| crystal | space group | theory | result |
|---|---|---|---|
| IrMnBiO6 | P4_2nm | r²SCAN+U | resistivity times mean free path along worst axis 157 ×10⁻¹⁶ Ω m² |
| IrNiW2 | Pmmm | r2SCAN meta-GGA | states at the Fermi level per eV per atom of its element (W 5d) 0.58; states at the Fermi level per eV per atom of its element (Ni 3d) 0.79; states at the Fermi level per eV per atom of its element (Ir 5d) 0.31 |
| CsGdW2O8 | P-3m1 | r2SCAN meta-GGA | formation energy -2.70 eV/atom |
| Ir2VTaCa | I-4m2 | r2SCAN meta-GGA | nearest neighbours (Ta–Ir) 2.52 Å; nearest neighbours (V–Ir) 2.52 Å; nearest neighbours (Ca–Ir) 3.32 Å |
| Pd12CrSc3 | P4/mmm | r2SCAN meta-GGA | shear modulus 58.4 GPa; Young's modulus 156 GPa; Poisson ratio 0.34; density 9.82 g/cm³; hydrostatic bulk modulus 160 GPa; universal anisotropy index 1.5 |
| AuPd3Sr2Sb4 | P-4m2 | r2SCAN meta-GGA | electrons per atom (filled shells, Sb 5p) 3.7; band centre from the Fermi level (filled shells, Sb 5p) -3.31 eV |
| Rh2CuTe | I4/mmm | r2SCAN meta-GGA | states at Fermi level with spin-orbit coupling 0.41 per eV per atom |
| Y5Co | C2/m | r2SCAN meta-GGA | hydrostatic bulk modulus 42.5 GPa |
| V7Sb3O24 | P1 | r²SCAN+U | electron effective mass 7.70 m_e |
| ZrRhPtIn | I-4m2 | r2SCAN meta-GGA | interband ε2 (3 eV) 20; interband ε2 (5 eV) 13 |
| Sr2HgAs2 | Cmc21 | r²SCAN+rVV10 shifted to the HSE06 gap | computed onset above band gap 0.21 eV; onset of direct absorption at 10 per μm 1.82 eV; direct absorption at 589 nm 13 per μm; efficiency of an ideal solar cell 0.5 μm thick by direct absorption 20.4 % |
| PtCa3Sr | C2 | r2SCAN meta-GGA | nearest neighbours (Ca–Pt) 2.81 Å; nearest neighbours (Sr–Pt) 2.94 Å |
| Rh6NiMo5 | Immm | r2SCAN meta-GGA | formation energy -0.14 eV/atom |
| CaNi2(P2O7)2 | P1 | r²SCAN+U | bulk modulus 68 GPa |
| Pu3YNa4S8 | R-3m | r2SCAN meta-GGA | site moments (Pu) 4.74 μB |
| potassium trivanadate (KV3O8) | P2_1/m | r2SCAN meta-GGA | elastic constant (C11) 95.0 GPa; elastic constant (C12) 27.4 GPa; elastic constant (C13) 11.2 GPa; elastic constant (C22) 67.8 GPa; elastic constant (C23) 2.9 GPa; elastic constant (C33) 58.7 GPa |
| BiNa2K4Sb | P-6m2 | r²SCAN+rVV10 | volume 37.8 Å³/atom |
| Y2ScCBi | P4/mmm | r2SCAN meta-GGA | band centre from the Fermi level (filled shells, Bi 6s) -11.90 eV; electrons per atom (filled shells, Bi 6p) 3.8; band centre from the Fermi level (filled shells, Bi 6p) -3.60 eV |
| AlFe14W | P4/mmm | r2SCAN meta-GGA | mean Bader basin volume (W) 15.3 Å³; mean Bader basin volume (Fe) 12.1 Å³; mean Bader basin volume (Al) 7.8 Å³ |
| YCa4Te5 | I4/mmm | r²SCAN+rVV10 | reflectance (450 nm) 25 %; reflectance (550 nm) 18 %; reflectance (633 nm) 15 %; reflectance (650 nm) 14 % |
| Pt2NiSc3 | P-3m1 | r2SCAN meta-GGA | interband ε2 (3 eV) 6.2; interband ε2 (5 eV) 16 |
| Pt3Ge | C2/m | r2SCAN meta-GGA | resistivity times mean free path along worst axis 63.9 ×10⁻¹⁶ Ω m² |
| Fr2P3 | Fmmm | r²SCAN+rVV10 | volume 36.7 Å³/atom |
| LiMn(PO4)F | P-1 | r²SCAN+U shifted to the HSE06 gap | onset of direct absorption at 1 per μm 3.88 eV; computed onset above band gap 0.75 eV; onset of direct absorption at 10 per μm 4.15 eV; direct absorption at 589 nm 0.00 per μm; efficiency of an ideal solar cell 0.5 μm thick by direct absorption 1.3 % |
| Ga4Fe3Sc2 | Fmmm | r2SCAN meta-GGA | plasma frequency 3.90 eV; rms Fermi velocity 4.12 ×10⁵ m/s; resistivity times mean free path 15.5 ×10⁻¹⁶ Ω m²; lowest plasma frequency 3.81 eV; highest plasma frequency 4.05 eV; resistivity times mean free path along best axis 15.5 ×10⁻¹⁶ Ω m² |
| orthorhombic cobalt monophosphide | - | r2SCAN meta-GGA | mean spins with what they induce (Co) 0.29 μB |
| Ca3Rb4Cl10 | I4/mmm | r²SCAN+rVV10 | mean Bader charge (Rb) 0.89 e; mean Bader charge (Ca) 1.58 e; mean Bader charge (Cl) -0.83 e |
| ZrFr2Br6 | Fm-3m | r²SCAN+rVV10 | distance to the next valence band 0.00 eV |
| Gd4Ru6O19 | I23 | r2SCAN meta-GGA | electrons per atom (filled shells, O 2p) 4.8; band centre from the Fermi level (filled shells, O 2p) -4.06 eV |
| CuNi | Pnma | r2SCAN meta-GGA | electrons per atom (filled shells, Ni 3d) 8.9; band centre from the Fermi level (filled shells, Ni 3d) -1.80 eV; electrons per atom (filled shells, Cu 3d) 9.8; band centre from the Fermi level (filled shells, Cu 3d) -3.03 eV |
| Al6CoLa | P4/mmm | r2SCAN meta-GGA | field gradient Vzz (La) 9.95 ×10²¹ V/m²; field gradient's asymmetry (La) 0.00; quadrupole coupling size (La) 49.6 MHz; highest NQR line (La) 10.6 MHz; field gradient Vzz (Co) 1.89 ×10²¹ V/m²; field gradient's asymmetry (Co) 0.00 |
| ScPdBaSe3 | Pnma | r²SCAN+rVV10 | quadrupole coupling size (Sc) 7.16 MHz; highest NQR line (Sc) 1.45 MHz |